First-principles data

HISS gives interstitial hydrogen close to the interface between Al2O3 and GaN(0001) (z = 2.0 Å into the a-Al2O3 from interface 2, GaN N face (000-1) against amorphous Al2O3, coordination 1 O (q = +1) and 2 Al (q = -1)) (remark: one site in one model; a metastable level in HSE06; its depth differs with its charge; the same calculation in HSE06 missed its lab check) an ε(0/-1) − E_VBM, GaN of 1.44 eV.

HISS predicts that an N vacancy near the Si3N4/polar-GaN interfaces (Si3N4/GaN interface #1 (Ga-polar, (0001)), 1.2 Å on the amorphous Si3N4 side, bonded to 1Ga+2Si) (remark: one site in one model; the glass itself may hold the carrier; the same calculation in HSE06 missed its lab check) has an ε(+1/0) − E_VBM, GaN of 3.15 eV and an ε(0/-1) − E_VBM, GaN of 3.35 eV.